{"compound": "Si: silicon with 5 H added, structure 699ff2", "method": "PBEsol", "energy relative to the initial configuration [eV]": -0.31}